Computed values

When rock-salt titanium mononitride (Fm-3m, no. 225) is calculated with vdW-DF-cx (remark: without LO-TO splitting), the top optical phonon is 545 cm-1.